Relaxed structures from a DFT study of interstitial N near the interface of amorphous Al2O3 on amorphous InGa3Zn2O8

They can include metastable forms and reference structures, such as a clean host or a free molecule. Learned potentials proposed many of the starting structures, and made any amorphous part.

A periodic cell (Al52Ga30In10NO158Zn20, net moment 1 μB), relaxed in r2SCAN:
271
Lattice="11 0 0 0 11 0 0 0 25.3497" pbc="T T T"
Ga 8.438 4.034 0.237
O 7.665 9.425 0.306
O 0.312 9.807 0.286
In 2.615 3.84 0.498
Zn 7.184 0.292 0.577
Zn 3.603 0.62 0.672
O 5.565 7.172 0.676
Ga 5.568 5.211 1.007
Ga 3.548 7.338 1.031
Ga 9.441 9.117 1.022
O 9.077 5.553 1.15
O 5.769 3.178 1.207
O 3.721 5.438 1.241
O 1.688 7.742 1.309
In 0.208 6.15 1.438
Zn 10.931 2.797 1.647
O 8.983 2.901 1.6
O 3.001 2.207 1.704
O 3.329 10.061 1.735
O 0.357 0.906 1.767
Zn 1.457 9.675 1.937
O 6.205 0.356 2.25
O 8.982 10.527 2.204
O 0.823 4.335 2.409
O 9.949 7.798 2.357
Ga 6.068 2.12 2.641
O 6.064 5.503 2.824
Zn 8.405 6.42 2.774
O 4.041 7.802 2.829
O 7.322 7.994 3.113
Ga 10.311 0.337 3.2
Zn 8.735 3.689 3.295
Ga 5.71 7.27 3.433
Ga 2.868 1.969 3.499
Ga 3.91 9.818 3.45
In 7.3 10.022 3.485
O 0.423 9.815 3.654
O 0.944 6.643 3.826
O 7.322 2.459 3.945
O 4.672 2.557 3.884
Zn 4.794 4.588 3.918
Ga 10.748 8.058 4.003
Ga 1.307 4.733 4.14
O 2.938 0.298 4.157
O 10.041 1.844 4.293
O 8.757 5.248 4.332
Zn 2.797 7.107 4.259
O 5.458 9.713 4.433
O 1.818 2.89 4.656
O 3.13 5.207 4.698
O 2.973 8.851 5.047
O 8.684 10.673 4.958
Ga 8.335 1.517 5.219
O 5.248 7.189 5.239
Zn 1.664 10.321 5.16
Ga 5.503 2.448 5.586
O 5.928 4.252 5.636
O 10.091 7.979 5.682
Zn 10.728 2.863 5.899
O 0.55 4.659 5.871
Ga 4.625 8.808 6.004
O 6.663 1.127 6.099
In 7.832 4.985 6.23
Zn 4.812 5.819 6.447
O 8.774 2.849 6.516
In 2.46 3.821 6.597
Zn 10.775 6.293 6.641
In 9.162 9.57 6.72
O 0.584 10.274 6.702
O 4.079 2.415 6.77
O 4.546 10.414 7.008
O 7.127 9.16 7.241
Ga 6.322 10.796 7.371
O 0.975 2.416 7.475
O 9.21 5.713 7.517
O 1.375 7.023 7.488
O 6.336 5.985 7.682
Zn 1.535 0.547 7.792
O 3.657 5.063 7.782
O 4.233 8.024 7.818
Ga 0.882 8.714 7.774
O 8.909 0.252 8.103
Ga 4.477 1.9 8.483
In 8.066 2.202 8.498
O 10.149 8.818 8.483
O 6.157 1.141 8.698
Zn 2.915 6.685 8.731
Ga 3.882 9.767 8.706
In 6.206 7.81 8.79
O 3.179 0.72 8.919
O 2.041 9.531 8.9
Ga 5.484 4.812 8.979
O 7.155 3.973 9.117
Ga 0.393 2.718 9.242
Zn 8.796 5.119 9.29
O 9.676 3.212 9.549
O 4.535 3.277 9.691
O 5.509 9.682 9.656
O 0.271 0.865 9.756
O 1.638 3.95 9.821
Ga 9.606 10.937 9.821
Ga 9.535 7.893 9.935
O 4.878 6.285 9.977
O 7.811 7.3 9.988
Zn 1.931 0.035 10.384
O 10.107 6.222 10.378
Zn 6.321 0.223 10.577
O 8.218 1.006 10.58
O 2.152 6.924 10.64
Ga 3.101 3.34 10.83
O 9.804 9.469 10.999
In 0.784 5.391 11.2
O 3.033 9.797 11.313
O 2.461 1.748 11.51
In 9.162 2.611 11.678
Zn 7.836 6.319 11.745
Ga 4.42 6.38 11.767
Ga 2.206 8.305 11.902
O 5.32 1.033 12.043
O 3.519 4.682 12.042
O 0.007 3.543 12.062
O 8.195 4.468 12.123
O 6.072 6.917 12.407
Zn 3.684 0.171 12.525
O 10.284 1.058 12.805
Ga 1.061 1.551 12.764
Ga 9.854 9.117 12.855
O 3.495 7.488 12.989
O 8.504 7.843 12.976
O 0.637 8.351 12.988
O 0.682 5.666 13.296
Ga 6.182 1.879 13.389
O 1.962 0.053 13.471
Ga 6.737 8.253 13.529
O 8.027 2.127 13.611
O 5.979 3.689 13.656
Al 0.164 4.081 13.839
Zn 4.096 4.138 13.764
Al 7.823 4.104 13.813
O 6.566 10.048 13.763
O 1.378 2.794 14.022
Al 0.724 7.09 14.273
O 9.709 10.036 14.442
Ga 9.447 0.954 14.569
O 9.534 4.053 14.569
O 7.494 5.621 14.772
Al 3.756 7.53 14.825
O 4.2 5.723 15.002
O 5.513 1.374 15.1
O 5.771 7.629 15.083
O 3.404 9.337 15.085
Al 2.031 10.495 15.117
O 2.104 6.852 15.285
O 10.351 7.307 15.32
Al 6.48 10.857 15.298
O 3.307 3.453 15.504
Al 5.876 5.801 15.602
Al 8.791 6.512 15.687
Al 1.504 2.534 15.795
O 0.836 4.324 15.828
Al 2.54 5.159 15.839
O 8.07 0.396 15.893
O 10.561 1.934 15.859
O 2.324 0.976 16.023
Al 9.972 9.015 15.953
O 0.711 9.677 16.017
Al 4.813 2.716 16.148
O 8.283 8.225 16.073
Al 9.849 3.602 16.352
O 5.845 4.14 16.459
O 5.77 9.82 16.511
Al 6.613 8.22 16.717
Al 4.1 9.388 16.737
O 8.15 2.911 16.922
O 9.036 5.222 16.91
O 4.085 7.671 17
O 6.713 6.381 17.163
Al 7.365 4.458 17.338
Al 8.026 1.253 17.446
O 4.372 1.982 17.648
O 2.63 5.322 17.588
O 2.946 10.235 17.638
O 1.621 2.608 17.742
Al 1.202 9.662 17.747
Al 2.751 1.066 17.892
Al 2.909 6.997 18.123
O 10.244 9.153 18.056
O 10.405 3.516 18.161
O 1.462 7.999 18.228
O 6.588 0.664 18.287
Al 1.26 4.37 18.339
O 9.439 0.872 18.439
O 6.9 8.544 18.445
Al 0 1.849 18.498
O 0.966 0.257 18.55
O 0.196 5.774 18.577
Al 9.542 5.087 18.937
Al 7.315 6.846 18.918
Al 10.815 7.476 18.943
O 7.586 4.806 19.065
O 9.062 6.896 19.086
Al 5.204 1.596 19.195
Al 6.424 10.093 19.305
Al 9.536 10.303 19.289
O 4.761 9.394 19.575
O 3.455 0.99 19.654
O 3.527 6.811 19.747
O 6.058 2.922 20.116
O 1.935 4.283 20.069
O 6.023 6.455 20.077
O 8.017 10.168 20.124
O 0.542 1.951 20.218
Al 1.057 0.206 20.448
Al 6.207 4.709 20.503
O 5.769 0.479 20.594
O 9.879 4.678 20.645
Al 4.955 7.865 20.56
O 2.168 9.793 20.572
Al 3.848 10.516 20.639
O 0.243 7.544 20.668
O 10.516 10.364 20.719
Al 3.006 5.522 20.816
Al 1.344 3.078 21.252
O 4.422 4.582 21.348
Al 6.654 1.828 21.477
Al 0.097 5.86 21.521
Al 1.784 8.199 21.516
O 6.297 8.648 21.51
O 3.656 8.229 21.835
Al 7.623 9.677 21.768
O 1.857 6.292 21.913
O 8.335 2.358 21.994
O 7.222 4.862 22.023
Al 8.948 4.26 22.146
O 1.043 0.466 22.248
O 2.72 2.488 22.275
O 0.476 4.041 22.424
O 9.105 9.115 22.529
Al 10.683 10.197 22.546
O 3.96 10.976 22.452
O 9.708 6.081 22.628
Al 4.189 3.402 22.657
O 7.141 0.135 22.801
O 5.681 2.46 22.831
Al 2.517 0.845 23.032
O 0.915 8.903 23.031
Al 9.029 7.519 23.252
Al 6.532 5.722 23.421
O 4.939 6.293 23.372
Al 4.261 7.869 23.418
Al 8.517 1.347 23.471
Al 5.415 10.804 23.467
O 9.985 0.395 23.865
O 7.433 7.166 23.885
O 9.342 3.846 23.952
Al 0.123 3.9 24.118
O 5.394 9.139 24.065
O 4.131 3.46 24.432
O 3.013 7.992 24.637
O 2.16 0.495 24.69
O 7.566 1.919 24.849
Al 5.788 2.604 24.757
Al 1.293 8.451 24.779
O 5.225 0.821 24.915
O 6.714 4.617 24.858
O 10.932 7.225 24.887
N 9.752 7.883 24.905
Al 6.563 8.225 25.036
O 0.472 2.46 25.055
O 1.057 4.989 25.124
Al 0.427 0.651 25.236

A periodic cell (Al52Ga30In10NO158Zn20, charge +1), relaxed in r2SCAN:
271
Lattice="11 0 0 0 11 0 0 0 25.3497" pbc="T T T"
O 7.942 9.447 0.066
Ga 8.369 3.838 0.21
O 0.249 9.905 0.248
In 2.483 3.874 0.437
N 5.905 7.044 0.457
Zn 7.57 0.347 0.737
Zn 3.613 0.597 0.694
O 5.076 7.871 0.928
Ga 9.575 9.08 0.893
Ga 5.474 5.086 1.009
O 8.849 5.426 1.142
O 3.637 5.483 1.144
O 5.78 3.181 1.227
In 10.866 6.149 1.211
Ga 3.154 7.31 1.208
O 1.347 7.729 1.242
O 8.985 2.778 1.608
O 2.981 2.245 1.663
Zn 10.928 2.821 1.709
O 3.234 10.021 1.744
O 0.32 0.926 1.769
Zn 1.35 9.87 1.913
O 8.914 10.518 2.116
O 6.231 0.343 2.176
O 0.739 4.453 2.299
O 9.746 7.771 2.289
Ga 5.975 2.072 2.654
Zn 8.159 6.383 2.747
O 5.848 5.579 2.83
O 3.711 7.727 3.006
O 7.086 7.967 3.029
Ga 10.18 0.355 3.181
Zn 8.679 3.639 3.274
Ga 2.776 1.975 3.45
Ga 3.716 9.748 3.501
In 7.198 9.973 3.468
Ga 5.47 7.331 3.559
O 0.285 9.815 3.601
O 4.586 2.532 3.877
O 7.23 2.459 3.938
O 0.834 6.688 3.913
Ga 10.603 8.05 3.921
Zn 4.684 4.587 3.968
O 2.786 0.293 4.108
Ga 1.181 4.777 4.066
O 9.93 1.86 4.273
O 8.626 5.227 4.271
O 5.326 9.604 4.378
O 1.683 2.909 4.543
Zn 2.594 7.114 4.625
O 3 5.185 4.716
O 8.607 10.668 4.881
Zn 1.495 10.368 5.138
Ga 8.225 1.502 5.212
O 2.849 8.921 5.198
O 5.107 7.181 5.364
Ga 5.425 2.423 5.584
O 5.847 4.239 5.641
O 9.899 7.98 5.588
O 0.415 4.651 5.801
Zn 10.634 2.856 5.886
O 6.565 1.068 6.059
Ga 4.536 8.835 6.092
In 7.771 4.968 6.198
O 8.676 2.835 6.511
In 2.351 3.841 6.52
Zn 4.749 5.752 6.548
Zn 10.682 6.331 6.531
O 3.982 2.43 6.737
In 9.077 9.571 6.685
O 0.417 10.315 6.667
O 4.5 10.443 7.048
O 7.045 9.145 7.202
O 1.313 7.089 7.321
O 0.92 2.404 7.43
Ga 6.281 10.799 7.446
O 9.156 5.709 7.47
O 6.294 5.928 7.732
Ga 0.804 8.753 7.714
Zn 1.489 0.529 7.782
O 3.448 5.09 7.753
O 4.167 8.052 7.919
O 8.805 0.233 8.098
Ga 4.421 1.951 8.449
O 10.082 8.811 8.448
In 8.056 2.222 8.525
O 6.122 1.229 8.679
Zn 2.786 6.692 8.677
In 6.167 7.816 8.801
O 1.958 9.631 8.799
Ga 3.833 9.811 8.767
O 3.149 0.769 8.939
Ga 5.585 4.817 9.124
Ga 0.398 2.721 9.21
O 7.215 3.982 9.274
Zn 8.84 5.123 9.261
O 9.694 3.225 9.536
O 5.54 9.764 9.601
O 0.234 0.874 9.728
O 4.521 3.327 9.662
O 1.622 3.952 9.825
Ga 9.579 10.935 9.796
Ga 9.503 7.915 9.928
O 4.914 6.291 10.027
O 7.777 7.348 10.003
Zn 1.884 0.073 10.382
O 10.068 6.237 10.381
Zn 6.326 0.28 10.563
O 8.221 1.03 10.573
O 2.052 6.953 10.557
Ga 3.096 3.368 10.822
O 9.824 9.483 10.984
In 0.749 5.394 11.192
O 3.038 9.792 11.206
O 2.475 1.761 11.502
In 9.184 2.616 11.677
Zn 7.897 6.315 11.742
Ga 4.507 6.357 11.815
Ga 2.221 8.293 11.84
O 5.339 1.044 12.049
O 3.555 4.684 12.049
O 0.031 3.537 12.072
O 8.246 4.473 12.154
Zn 3.698 0.168 12.458
O 6.14 6.89 12.46
O 10.315 1.053 12.803
Ga 1.087 1.557 12.766
Ga 9.902 9.131 12.843
O 3.523 7.497 12.938
O 8.566 7.845 12.97
O 0.682 8.354 12.973
O 0.706 5.665 13.291
O 2.002 0.037 13.436
Ga 6.219 1.872 13.396
Ga 6.812 8.253 13.548
O 8.065 2.121 13.621
O 6.019 3.683 13.667
Al 0.199 4.079 13.842
Zn 4.132 4.114 13.764
Al 7.865 4.096 13.834
O 6.625 10.048 13.767
O 1.416 2.792 14.028
Al 0.766 7.093 14.262
O 9.761 10.032 14.442
Ga 9.489 0.948 14.572
O 9.581 4.041 14.592
O 7.545 5.608 14.803
Al 3.798 7.52 14.779
O 4.251 5.721 14.984
O 5.565 1.37 15.11
O 5.818 7.63 15.09
O 3.449 9.319 15.062
Al 2.074 10.48 15.084
O 2.156 6.845 15.262
O 10.403 7.296 15.326
Al 6.534 10.857 15.302
O 3.355 3.445 15.509
Al 5.919 5.804 15.613
Al 8.845 6.501 15.705
Al 1.559 2.521 15.798
Al 2.593 5.16 15.843
O 8.123 0.389 15.904
O 10.612 1.917 15.873
O 0.894 4.314 15.855
Al 10.021 9.005 15.947
O 2.372 0.951 16.009
O 0.769 9.655 16.002
O 8.331 8.218 16.072
Al 4.866 2.713 16.15
Al 9.905 3.585 16.366
O 5.887 4.144 16.475
O 5.82 9.824 16.515
Al 6.661 8.223 16.723
Al 4.152 9.371 16.703
O 8.2 2.903 16.939
O 9.096 5.21 16.934
O 4.16 7.666 17.02
O 6.77 6.383 17.18
Al 7.412 4.453 17.345
Al 8.089 1.242 17.455
O 4.423 1.964 17.645
O 2.703 5.32 17.594
O 3.022 10.208 17.643
O 1.683 2.579 17.743
Al 1.267 9.633 17.726
Al 2.808 1.035 17.878
Al 2.992 6.992 18.146
O 10.307 9.132 18.057
O 10.466 3.49 18.174
O 1.528 7.977 18.226
O 6.656 0.666 18.319
Al 1.336 4.347 18.33
O 6.973 8.563 18.448
O 1.035 0.216 18.546
O 9.495 0.841 18.455
Al 0.062 1.816 18.496
O 0.27 5.744 18.604
Al 9.6 5.074 18.92
Al 7.38 6.863 18.917
Al 10.886 7.456 18.938
O 7.636 4.79 19.077
O 9.128 6.885 19.075
Al 5.245 1.598 19.193
Al 6.504 10.099 19.328
Al 9.591 10.268 19.3
O 3.502 0.967 19.654
O 4.874 9.368 19.689
O 3.586 6.818 19.784
O 6.034 2.957 20.141
O 2.05 4.245 20.067
O 6.093 6.463 20.087
O 0.62 1.899 20.21
O 8.084 10.12 20.182
Al 1.143 0.148 20.435
Al 6.303 4.73 20.504
O 5.819 0.496 20.605
O 9.914 4.689 20.639
O 2.271 9.733 20.611
O 0.317 7.503 20.665
Al 5.05 7.85 20.659
O 10.589 10.326 20.722
Al 3.927 10.525 20.657
Al 3.079 5.513 20.833
Al 1.445 3.016 21.226
Al 6.68 1.843 21.464
O 4.52 4.711 21.521
Al 0.189 5.8 21.473
Al 1.855 8.137 21.532
O 6.418 8.555 21.646
Al 7.746 9.605 21.835
O 8.356 2.369 21.944
O 1.912 6.234 21.926
O 7.31 4.888 22.024
O 3.739 8.095 21.952
Al 9.013 4.209 22.116
O 1.137 0.414 22.24
O 2.815 2.449 22.256
O 0.524 3.932 22.377
Al 10.756 10.204 22.546
O 4.024 10.938 22.472
Al 4.236 3.4 22.683
O 9.964 5.985 22.737
O 9.238 9.086 22.656
O 7.232 0.132 22.812
O 5.709 2.427 22.844
Al 2.591 0.823 23.045
O 0.913 8.826 23.026
Al 8.56 1.39 23.442
Al 9.468 7.481 23.42
Al 6.74 5.73 23.471
Al 5.497 10.907 23.491
Al 4.242 8.019 23.6
O 10.064 0.508 23.834
O 9.34 3.739 23.924
O 5.252 6.584 23.858
O 7.804 7.091 23.858
Al 0.104 3.964 24.05
O 5.49 9.237 24.087
O 4.129 3.54 24.443
O 2.159 0.542 24.698
O 2.898 8.022 24.724
Al 6.859 8.306 24.703
Al 5.781 2.618 24.763
O 6.702 4.489 24.783
Al 1.094 8.401 24.793
O 5.164 0.901 24.907
O 7.597 1.911 24.86
O 0.955 5.166 24.999
O 10.339 7.691 24.95
O 0.571 2.597 25.094
Al 0.437 0.755 25.202

A periodic cell (Al52Ga30In10NO158Zn20, charge +1), relaxed in r2SCAN:
271
Lattice="11 0 0 0 11 0 0 0 25.3497" pbc="T T T"
O 7.842 9.343 0.22
In 2.528 3.932 0.328
O 0.309 9.978 0.267
Zn 7.242 0.195 0.593
Zn 3.618 0.761 0.663
O 5.644 7.177 0.736
N 9.044 5.417 0.825
Ga 5.612 5.241 1.007
Ga 3.495 7.347 0.977
Ga 9.577 9.154 0.96
O 3.721 5.47 1.102
O 5.808 3.209 1.171
O 1.577 7.831 1.219
O 8.077 5.918 1.422
In 0.146 6.289 1.393
Zn 0.014 2.988 1.591
O 9.082 3.315 1.566
O 0.27 1.097 1.671
O 2.972 2.367 1.664
O 3.325 10.199 1.716
Zn 1.473 9.832 1.862
O 8.945 10.582 2.148
O 6.195 0.391 2.206
O 0.763 4.526 2.423
O 9.876 7.834 2.409
Ga 6.01 2.151 2.623
O 3.939 7.885 2.749
O 5.921 5.522 2.875
Ga 10.26 0.466 3.101
O 7.203 8.117 3.211
Ga 5.599 7.309 3.323
Ga 2.803 2.089 3.449
Zn 8.711 3.729 3.379
Zn 8.44 6.719 3.372
Ga 3.849 9.936 3.445
In 7.25 10.13 3.529
O 0.401 9.959 3.568
O 7.321 2.466 3.869
O 4.638 2.581 3.88
O 0.979 6.785 3.853
Zn 4.719 4.603 3.969
Ga 10.821 8.209 3.987
O 2.849 0.419 4.108
O 9.982 1.957 4.219
Ga 1.271 4.859 4.154
Zn 2.835 7.191 4.317
O 8.736 5.248 4.483
O 5.379 9.872 4.451
O 1.753 2.987 4.623
O 3.084 5.262 4.754
O 2.907 8.99 5.013
O 8.67 10.751 4.953
O 5.064 7.286 5.147
Zn 1.602 10.469 5.144
Ga 8.3 1.577 5.209
Ga 5.415 2.473 5.61
O 9.993 8.032 5.589
O 5.883 4.263 5.67
Zn 10.717 2.919 5.863
O 0.507 4.733 5.876
Ga 4.555 8.917 5.987
O 6.626 1.189 6.086
In 7.757 4.952 6.409
Zn 4.763 5.914 6.398
O 8.776 2.868 6.509
In 2.409 3.886 6.61
Zn 10.716 6.375 6.603
In 9.129 9.615 6.704
O 0.528 10.324 6.677
O 4 2.448 6.788
O 4.497 10.501 7.025
O 7.087 9.217 7.213
O 1.349 7.088 7.43
Ga 6.283 10.848 7.355
O 0.935 2.457 7.465
O 9.195 5.803 7.553
O 6.268 6.106 7.629
Zn 1.495 0.582 7.819
O 3.648 5.124 7.774
O 4.184 8.103 7.805
Ga 0.859 8.771 7.755
O 8.9 0.274 8.098
Ga 4.455 1.944 8.496
In 8.051 2.203 8.488
O 10.12 8.841 8.458
O 6.136 1.176 8.698
Zn 2.885 6.755 8.702
Ga 3.845 9.832 8.72
O 7.125 4.041 8.843
In 6.178 7.874 8.792
Ga 5.417 4.878 8.905
O 1.992 9.628 8.871
O 3.155 0.783 8.961
Ga 0.36 2.761 9.241
Zn 8.806 5.135 9.302
O 9.63 3.241 9.54
O 4.543 3.331 9.693
O 5.478 9.721 9.658
O 0.25 0.909 9.757
O 1.639 3.974 9.797
Ga 9.605 10.942 9.809
Ga 9.511 7.914 9.913
O 4.873 6.331 9.966
O 7.787 7.332 9.979
Zn 1.91 0.098 10.418
O 10.066 6.249 10.422
Zn 6.309 0.236 10.578
O 8.207 1.006 10.57
O 2.1 6.983 10.585
Ga 3.099 3.369 10.828
O 9.82 9.481 10.988
In 0.791 5.434 11.161
O 3.012 9.823 11.298
O 2.468 1.792 11.555
In 9.151 2.576 11.677
Zn 7.887 6.322 11.742
Ga 4.476 6.378 11.771
Ga 2.22 8.313 11.892
O 5.323 1.035 12.049
O 0.003 3.54 11.966
O 3.522 4.71 12.039
O 8.213 4.451 12.122
O 6.118 6.894 12.418
Zn 3.699 0.161 12.535
O 10.31 1.089 12.833
Ga 1.093 1.566 12.823
Ga 9.881 9.109 12.844
O 3.52 7.487 12.963
O 8.535 7.838 12.966
O 0.661 8.341 12.993
O 0.652 5.652 13.276
Ga 6.191 1.87 13.397
O 1.98 0.064 13.492
Ga 6.773 8.242 13.538
O 8.038 2.118 13.618
O 5.993 3.683 13.648
Al 0.078 4.064 13.685
Zn 4.115 4.142 13.756
Al 7.831 4.091 13.818
O 6.591 10.039 13.757
O 1.304 2.864 14.074
Al 0.733 7.066 14.268
O 9.74 10.025 14.432
Ga 9.464 0.941 14.591
O 9.565 4.034 14.582
O 7.522 5.6 14.783
Al 3.776 7.506 14.811
O 4.237 5.708 15.001
O 5.535 1.359 15.101
O 5.805 7.615 15.082
O 3.407 9.312 15.066
Al 2.032 10.47 15.133
O 2.125 6.799 15.255
O 10.368 7.278 15.323
Al 6.505 10.845 15.295
O 3.321 3.433 15.49
Al 5.906 5.786 15.617
Al 8.809 6.487 15.717
Al 1.484 2.513 15.842
O 8.096 0.365 15.903
O 10.573 1.905 15.891
Al 2.586 5.135 15.867
Al 9.988 8.99 15.938
O 2.322 0.956 16.023
O 0.716 9.645 16.036
Al 4.825 2.697 16.15
O 0.885 4.285 16.12
O 8.307 8.211 16.073
Al 9.89 3.577 16.389
O 5.867 4.119 16.469
O 5.787 9.81 16.503
Al 6.635 8.215 16.72
Al 4.118 9.375 16.71
O 8.174 2.865 16.926
O 9.061 5.184 16.924
O 4.124 7.662 16.981
O 6.754 6.367 17.172
Al 7.397 4.41 17.345
Al 8.062 1.21 17.467
O 4.384 1.927 17.633
O 2.728 5.323 17.604
O 2.955 10.191 17.628
O 1.63 2.526 17.795
Al 1.206 9.61 17.772
Al 2.757 1.013 17.902
Al 2.976 6.993 18.136
O 10.28 9.102 18.112
O 10.384 3.459 18.231
Al 1.282 4.35 18.215
O 1.498 7.949 18.247
O 6.632 0.612 18.325
O 6.96 8.542 18.442
O 9.451 0.81 18.488
O 0.98 0.197 18.591
Al 0.017 1.803 18.553
O 0.219 5.725 18.607
Al 7.356 6.843 18.911
Al 9.572 5.048 18.975
Al 10.853 7.426 18.976
O 7.619 4.735 19.077
O 9.092 6.85 19.105
Al 5.206 1.525 19.171
Al 9.554 10.239 19.343
Al 6.482 10.053 19.362
O 4.836 9.332 19.632
O 3.49 0.905 19.651
O 3.6 6.811 19.754
O 2.013 4.244 19.984
O 6.024 2.882 20.091
O 6.076 6.427 20.063
O 8.057 10.059 20.23
O 0.556 1.89 20.273
Al 1.085 0.139 20.476
Al 6.225 4.681 20.456
O 5.785 0.42 20.608
Al 5.016 7.814 20.619
O 2.197 9.723 20.581
O 9.862 4.72 20.745
Al 3.057 5.483 20.749
O 0.27 7.476 20.707
Al 3.88 10.437 20.667
O 10.535 10.312 20.776
Al 1.461 3.047 21.177
Al 6.604 1.775 21.418
O 4.484 4.597 21.351
Al 1.841 8.138 21.53
Al 0.214 5.802 21.576
O 6.365 8.524 21.619
O 8.305 2.192 21.852
O 1.98 6.277 21.883
O 3.714 8.234 21.868
Al 7.729 9.5 21.883
Al 8.854 3.949 21.968
O 7.277 4.807 21.965
O 2.826 2.402 22.154
O 1.122 0.362 22.278
O 0.697 4.057 22.355
O 4.017 10.916 22.496
Al 4.229 3.367 22.595
Al 10.741 10.146 22.583
O 9.22 9.003 22.721
O 5.721 2.421 22.815
O 7.208 0.017 22.874
Al 2.586 0.835 23.017
O 10.227 6.029 23.039
O 0.921 8.807 23.056
Al 8.526 1.256 23.394
Al 6.683 5.732 23.372
O 5.13 6.397 23.424
Al 4.303 7.898 23.462
Al 5.475 10.759 23.508
Al 9.431 7.456 23.603
O 9.347 3.672 23.695
O 10.044 0.462 23.828
Al 0.056 4.259 23.955
O 7.731 7.035 24.021
O 5.479 9.112 24.147
O 4.089 3.43 24.359
O 2.985 8.02 24.629
O 2.176 0.69 24.692
Al 5.742 2.633 24.722
O 6.67 4.495 24.711
O 7.647 1.907 24.834
Al 1.157 8.436 24.807
O 5.285 0.836 24.923
O 0.508 2.749 24.984
Al 6.681 8.129 25.022
O 1.007 5.269 25.067
O 10.332 7.775 25.104
Al 0.433 0.862 25.155
Ga 8.329 3.695 25.263
